First-principles data

1. amorphous gallium-zinc oxide (5:1 Ga:Zn), O atom (neighbours Ga at 1.82 Å (which has 4 O), Ga at 1.86 Å (3 O), Zn at 1.95 Å (3 O); 2.93 Å from the defect) at an O vacancy (charge 0; the missing O was bonded to 3 Ga; nearest metals Ga at 1.4 Å, Ga at 1.6 Å, Ga at 2.6 Å, Ga at 3.3 Å and Ga at 3.3 Å): DFT (r2SCAN) (remark: such values missed their lab check; a learned potential made the glass; includes a lasting rearrangement of the glass) ¹⁷O quadrupole coupling C_Q (eQV_zz/h) 5.75 MHz, η (EFG) 0.38
2. amorphous indium-gallium oxide (1:5 In:Ga), O atom (bonded to 4 Ga; to 3 Ga without the defect; 3.78 Å from the defect) at an O vacancy (charge +2; the missing O was bonded to 3 Ga; nearest metals Ga at 2.0 Å, Ga at 2.0 Å, Ga at 2.3 Å, Ga at 2.8 Å and Ga at 3.0 Å): DFT (r2SCAN) (remark: such values missed their lab check; a learned potential made the glass) ¹⁷O quadrupole coupling C_Q (eQV_zz/h) 4.21 MHz, η (EFG) 0.58
3. a-In–Ga–Zn–O with cation ratio In:Ga:Zn = 2:3:1, O atom (bonded to 2 In and 1 Ga; 3.95 Å from the defect) at an O vacancy (charge +2; the missing O was bonded to 1 In and 2 Ga; nearest metals Ga at 1.9 Å, In at 2.0 Å, Ga at 2.2 Å, In at 2.9 Å and Ga at 3.6 Å): DFT (r2SCAN) (remark: such values missed their lab check; a learned potential made the glass; includes a lasting rearrangement of the glass) ¹⁷O quadrupole coupling C_Q (eQV_zz/h) 3.06 MHz, η (EFG) 0.41
4. amorphous gallium-zinc oxide (1:5 Ga:Zn), O atom (bonded to 1 Ga and 2 Zn; 1.50 Å from the defect) at interstitial H (charge -1; as a hydroxyl; nearest metals Zn at 2.5 Å, Zn at 2.5 Å, Zn at 2.6 Å, Zn at 2.6 Å and Zn at 2.9 Å): LAK on r²SCAN geometries (remark: such values missed their lab check; a learned potential made the glass; it may ionize in a larger cell; metals trap two of the electrons, and in HSE06 such forms are almost never as stable as charge +1; includes a lasting rearrangement of the glass) ¹⁷O quadrupole coupling C_Q (eQV_zz/h) 2.37 MHz
5. amorphous In-Ga-Zn oxide (In:Ga:Zn = 5:1:6), O atom (bonded to 2 In and 2 Zn at 1.95 to 2.25 Å), defect-free, quenched sample 7: HSE06 on r²SCAN geometries (remark: such values missed their lab check; a learned potential made the glass) ¹⁷O quadrupole coupling C_Q (eQV_zz/h) -2.08 MHz
6. amorphous indium-gallium oxide (1:2 In:Ga), O atom (bonded to 3 Ga; 3.14 Å from the defect) at interstitial H (charge +1; as a hydroxyl; nearest metals Ga at 2.2 Å, Ga at 2.4 Å, Ga at 2.5 Å, In at 2.9 Å and Ga at 3.3 Å): HSE06 on r²SCAN geometries (remark: such values missed their lab check; a learned potential made the glass) ¹⁷O quadrupole coupling C_Q (eQV_zz/h) 6.32 MHz
7. amorphous indium-gallium oxide (3:1 In:Ga), O atom (neighbours Ga at 1.98 Å (which has 5 O), In at 2.19 Å (4 O), In at 2.26 Å (6 O), In at 2.30 Å (5 O); 2.63 Å from the defect) at an O vacancy holding one H (charge +1; as H on metal; the missing O was bonded to 3 In and 1 Ga; nearest metals In at 2.1 Å, In at 2.1 Å, Ga at 2.4 Å, In at 2.6 Å and In at 3.6 Å): LAK on r²SCAN geometries (remark: such values missed their lab check; a learned potential made the glass) ¹⁷O quadrupole coupling C_Q (eQV_zz/h) -1.44 MHz, η (EFG) 0.55
8. amorphous Ga2O3, O atom (bonded to 3 Ga; 3.57 Å from the defect) at interstitial H (charge +1; as a hydroxyl; nearest metals Ga at 2.3 Å, Ga at 2.4 Å, Ga at 2.7 Å, Ga at 2.7 Å and Ga at 3.0 Å): DFT (r2SCAN) (remark: such values missed their lab check; a learned potential made the glass) ¹⁷O quadrupole coupling C_Q (eQV_zz/h) 5.17 MHz, η (EFG) 0.18
9. amorphous indium-zinc oxide (5:1 In:Zn), O atom (bonded to 3 In; 2.71 Å from the defect) at interstitial H (charge +1; as a hydroxyl; nearest metals In at 2.6 Å, In at 2.7 Å, In at 2.7 Å, In at 2.8 Å and In at 2.8 Å): HSE06 on r²SCAN geometries (remark: such values missed their lab check; a learned potential made the glass) ¹⁷O quadrupole coupling C_Q (eQV_zz/h) 3.39 MHz
10. a-In–Ga–Zn–O with cation ratio In:Ga:Zn = 3:1:1, O atom (bonded to 1 In and 2 Ga; 3.27 Å from the defect) at an O vacancy with one H 2.8 Å away (charge -1; as H on metal; the missing O was bonded to 3 In and 1 Ga; the metals nearest to the vacant site are Ga at 1.4 Å, In at 2.0 Å, In at 2.5 Å, In at 3.6 Å and Ga at 3.9 Å): DFT (r2SCAN) (remark: such values missed their lab check; a learned potential made the glass; metals trap two of the electrons, and in HSE06 such forms are almost never as stable as charge +1) ¹⁷O quadrupole coupling C_Q (eQV_zz/h) 6.11 MHz, η (EFG) 0.29
11. amorphous indium-zinc oxide (1:3 In:Zn), O atom (bonded to 4 Zn; 3.77 Å from the defect) at an O vacancy with one H 3.2 Å away (charge -1; as H on metal; the missing O was bonded to 4 Zn; the metals nearest to the vacant site are Zn at 1.5 Å, Zn at 1.6 Å, Zn at 2.0 Å, Zn at 2.7 Å and Zn at 3.2 Å): LAK on r²SCAN geometries (remark: such values missed their lab check; a learned potential made the glass; it may ionize in a larger cell; metals trap two of the electrons, and in HSE06 such forms are almost never as stable as charge +1) ¹⁷O quadrupole coupling C_Q (eQV_zz/h) 2.27 MHz
12. amorphous In-Ga-Zn oxide (In:Ga:Zn = 10:1:1), O atom (bonded to 3 In and 1 Ga; 3.39 Å from the defect) at an O vacancy holding one H (charge -1; as H on metal; the missing O was bonded to 4 In; nearest metals In at 2.0 Å, In at 2.0 Å, In at 2.5 Å, In at 2.5 Å and Zn at 3.4 Å): LAK on r²SCAN geometries (remark: such values missed their lab check; a learned potential made the glass; it may ionize in a larger cell; metals trap two of the electrons, and in HSE06 such forms are almost never as stable as charge +1) ¹⁷O quadrupole coupling C_Q (eQV_zz/h) 1.80 MHz
13. amorphous gallium-zinc oxide (2:1 Ga:Zn), O atom (bonded to 2 Ga and 1 Zn; 3.56 Å from the defect) at interstitial H (charge -1; as a hydroxyl; nearest metals Ga at 2.4 Å, Zn at 2.5 Å, Zn at 3.1 Å, Ga at 3.1 Å and Zn at 3.2 Å): DFT (r2SCAN) (remark: such values missed their lab check; a learned potential made the glass; it may ionize in a larger cell; metals trap two of the electrons) ¹⁷O quadrupole coupling C_Q (eQV_zz/h) 5.22 MHz, η (EFG) 0.67
14. amorphous indium-gallium oxide (2:1 In:Ga), O atom (bonded to 3 In and 1 Ga at 1.85 to 2.39 Å), pristine, quenched model 7: HSE06 on r²SCAN geometries (remark: such values missed their lab check; a learned potential made the glass) ¹⁷O quadrupole coupling C_Q (eQV_zz/h) 2.46 MHz
15. a-In–Ga–Zn–O with cation ratio In:Ga:Zn = 1:4:1, O atom (bonded to 1 In and 2 Ga at 1.82 to 2.14 Å), pristine, quenched model 6: DFT (r2SCAN) (remark: such values missed their lab check; a learned potential made the glass) ¹⁷O quadrupole coupling C_Q (eQV_zz/h) 6.11 MHz, η (EFG) 0.40
16. amorphous gallium-zinc oxide (1:2 Ga:Zn), O atom (bonded to 1 Ga and 2 Zn; 3.13 Å from the defect) at interstitial H (charge -1; as H on metal; nearest metals Zn at 1.7 Å, Ga at 1.7 Å, Ga at 2.7 Å, Zn at 2.8 Å and Zn at 3.1 Å): HSE06 on r²SCAN geometries (remark: such values missed their lab check; a learned potential made the glass; usually not the lowest form at this charge) ¹⁷O quadrupole coupling C_Q (eQV_zz/h) 5.57 MHz